First-principles data

## P21/c MoO2(010) on Fm-3m Ca(100), fit 4
r²SCAN+rVV10 results
separation work: 2.46 J m⁻²
shortest nearest-neighbour distance across the interface: 2.23 Å
Φ(film) − Φ(substrate): 1.95 eV

## KCl (001)–Ca (111) interface
r²SCAN+rVV10 results
remark: this method failed a lab check: a work of adhesion's change between two substrates
ideal work of separation (W_sep): 0.250 J m⁻²
work of adhesion W_ad (at most 2γ_metal): 0.250 J m⁻²
equilibrium contact angle: 124 degrees

## V2C (110) [Pbcn]/ErMg (100) [Pm-3m] stack
r²SCAN+rVV10 results
separation work: 3.55 J m⁻²
shortest nearest-neighbour distance across the interface: 2.38 Å
Φ(film) − Φ(substrate): 0.154 eV

## AlAs (110) [F-43m]/Sr3V2O8 (0001) [R-3m] stack
r²SCAN+rVV10 results
separation work: 0.751 J m⁻²
shortest nearest-neighbour distance across the interface: 1.79 Å
interfacial dipole energy: 3.09 eV

## Nb4O5 (100) [P42/nmc]/RuSi (110) [P213] stack
r²SCAN+rVV10 results
remark: this method failed a lab check: work of separation
separation work: 4.01 J m⁻²

## Pd4Se (110) [P-421c]/Au (111) [Fm-3m] stack, coincidence cell 2
r²SCAN+rVV10 results
separation work: 2.67 J m⁻²
shortest nearest-neighbour distance across the interface: 2.62 Å
Φ(film) − Φ(substrate): -0.545 eV

## I41/a NbO2(101) on P-3m1 ZrSe2(0001)
r²SCAN+rVV10 results
separation work: 0.668 J m⁻²
shortest nearest-neighbour distance across the interface: 2.62 Å
interfacial dipole energy: -1.55 eV

## Ag2SO4 (111) [Fddd]/AlN (10-10) [P63mc] stack
r²SCAN+rVV10 results
separation work: 1.84 J m⁻²
shortest nearest-neighbour distance across the interface: 1.88 Å
interfacial dipole energy: -1.02 eV

## NdMg2 (111) [Fd-3m]/Mg (10-11) [P63/mmc] stack, coincidence cell 3
r²SCAN+rVV10 results
separation work: 1.63 J m⁻²
shortest nearest-neighbour distance across the interface: 2.93 Å
Φ(film) − Φ(substrate): -0.558 eV

## MgPdF6 (0001) [R-3]/Si (111) [Fd-3m] stack
r²SCAN+rVV10 results
separation work: 4.52 J m⁻²
shortest nearest-neighbour distance across the interface: 1.58 Å
interfacial dipole energy: 3.54 eV

## Cu (110) [Fm-3m]/Ta5Si3 (110) [I4/mcm] stack, coincidence cell 3
r²SCAN+rVV10 results
separation work: 4.38 J m⁻²
shortest nearest-neighbour distance across the interface: 2.25 Å
Φ(film) − Φ(substrate): 0.260 eV

## Pnma Ni2Si(001) on P-3m1 Ag2F(01-11)
r²SCAN+rVV10 results
separation work: 1.99 J m⁻²
shortest nearest-neighbour distance across the interface: 1.80 Å
Φ(film) − Φ(substrate): 0.0482 eV